compound & case & method & remark & result \\
\hline
α-quartz SiO2(0001) with 9.7 F per nm² & etch step (*O)2SiF2 + ClF3(g) → (*O)SiF3 + *OClF2 (ClF3 breaking the Si-O back bond), 1.44 nm² cell & RPBE//r2SCAN+rVV10 & r2SCAN+rVV10 missed its lab check on barriers; a lower path may exist & intrinsic activation energy (relative to the adsorbed reactant) 2.19 eV; relative energy of the transition state, with the separated reactants as zero 2.35 eV; max_(i<j) (Ej − Ei) along the reaction path 2.35 eV \\
Si(111), with one H on each top Si atom & reaction Si-H* + SiMe3(NMe2) → Si-SiMe3* + HNMe2 (ligand exchange on a hydrogen-ended surface), 1.15 nm² cell & RPBE//r2SCAN+rVV10 & not checked against measurements & activation barrier from the adsorbed state 1.97 eV; ΔE‡ measured from the infinitely separated reactants 2.21 eV; barrier for the back reaction of the adsorbed products 1.56 eV; effective energy barrier including the desorption step (largest climb from any state to any later state) 2.21 eV \\